Crystal; System; Method; Remark; Segregation energy from an interstitial site in bulk Ru (negative if bound) (most stable site) [eV]
N at the Σ7 (0001) twist grain boundary in hcp Ru; one solute atom per 1.33 nm²; r²SCAN; this method missed its lab check; -1.51